Calculated properties

indium(III) arsenide [F4̄3m], embedded four-layer slab with hexagonal stacking on (111), both boundaries taken together / r²SCAN (remark: not checked against measurements) / fault energy per unit area 59.7 mJ/m² / unrelaxed fault energy 60.6 mJ/m²
aluminum nitride [F4̄3m], (112) APB, with a lateral rigid-body shift off the ideal structure, averaged over both inequivalent boundaries / r²SCAN (remark: not checked against measurements; the two boundaries charge each other, so it depends on their spacing) / fault energy per unit area 6711 mJ/m²
silicon carbide [P6₃mc], single Shockley stacking fault (1SSF) (3,1) on the (0001) plane, 4H crystal, layers counted towards the silicon face in Zhdanov notation, mobile holes at 10×10²⁰ h⁺/cm³ / PBEsol on r2SCAN geometries (remark: not checked against measurements) / fault energy per unit area 16.4 mJ/m²
gallium(III) phosphide [F4̄3m], intrinsic stacking fault (ISF) on (111), p-type, carrier concentration 2×10²⁰ cm⁻³ / r²SCAN (remark: not checked against measurements) / fault energy per unit area 46.0 mJ/m²